Calculated properties

According to rev-vdW-DF2, an ordered monolayer of the amine C4H11N (R-NH2 → RNH2*, R = butyl) on clean copper (111) surface (grafting density 4.55 molecules/nm², 1 per simulation cell) (remark: this kind of calculation missed its lab check; such changes were mostly too negative) has a ΔΦ of -2.80 eV.